crystal  symmetry  system  method  result  experiment
NbC  Fm-3m  on the lattice of HfC  PET-OMAD-S (machine-learned potential)  polycrystalline P-wave velocity 6.819 km s⁻¹; aggregate shear-wave velocity VS 3.837 km s⁻¹; elastic Debye temperature θD 551.4 K  unstrained NbC (NaCl type, Fm-3m): Debye temperature 740 K (from elastic constants)
LaYRu6Sn4  P6/mmm  -  PBE  E_f -0.12 eV atom⁻¹  -
FePtPdNi  Pmm2  +2.4% biaxial strain in the (001) plane  PBE  mean density of states in a window of roughly ±0.4 eV centred on EF 0.989 states/eV per atom; near-EF spin polarization -54.98 %; largest single-site spin moment (m_max) 3.194 μB; strain energy 9.506 meV atom⁻¹; average of the two in-plane principal stresses (tension taken as positive) 4.569 GPa  -
PbSb2Te4  I-4m2  at 3 GPa  PBEsol  average volume per atom 31.3 Å³ per atom  -